Calculated properties

crystal & symmetry & system & method & remark & net moment [μB/atom] \\
\hline
tetragonal MnNiAl$_{2}$ & P4/mmm & (1 1 0) slab, t$_{film}$ = 5.9 Å & rev-vdW-DF2 & - & 0.59 \\
Fe$_{3}$Sn & - & (0001) film, t ≈ 8 Å, outermost Sn atoms replaced with Ga & PBEsol & - & 1.69 \\
hexagonal Fe$_{3}$Ge$_{2}$ & P$\bar{6}$m2 & (11$\bar{2}$0) slab, t$_{film}$ = 7.9 Å & r²SCAN & - & 1.48 \\
hexagonal Mn$_{3}$Sn & P6$_{3}$/mmc & (0001) slab, t$_{film}$ = 8.6 Å & PBE & - & 1.76 \\
MnP-type cobalt arsenide & - & (0 1 0) slab, t$_{film}$ = 7.0 Å & r²SCAN+rVV10 & - & 0.24 \\
TiVMnCo & P4mm & (110) surface, 6.2 Å film & PBEsol & - & 0.10 \\
tetragonal Ni$_{4}$ZnCdO$_{8}$ & I$\bar{4}$ & - & PBEsol+U & - & 0.29 \\
orthorhombic CrCS & Pmn2$_{1}$ & (1 0 0) slab, t$_{film}$ = 5.8 Å & r²SCAN & doubtful: the cells may differ in a second way, such as a distortion that only some of them made, so their differences needn't come from the stated change & 0.62 \\
orthorhombic CoFe & Cmmm & (0 1 0) slab, t$_{film}$ = 10.1 Å & PBE & - & 2.23 \\
PdNi & P-3m1 & - & PBEsol & - & 0.49 \\
tetragonal MnFeNi$_{2}$ & I$\bar{4}$m2 & (1 0 0) slab, t$_{film}$ = 7.1 Å & PBE & - & 1.95 \\
vanadium dioxide & - & (100) film, t ≈ 9 Å, outermost O atoms replaced with Se & PBE & - & 0.36 \\
Fe4Co & C2/m & (100) surface, 11.4 Å film & PBEsol & - & 2.41 \\
rock-salt manganese(II) oxide & - & (0 0 1) slab, t$_{film}$ = 10.8 Å & PBEsol & not the ground state & 2.35 \\
rhombohedral CoAg & R$\bar{3}$m & - & WC & - & 0.84 \\
tetragonal LaMn$_{2}$Si$_{2}$ & I4/mmm & (1 0 1) slab, t$_{film}$ = 11.3 Å & r²SCAN & - & 1.20 \\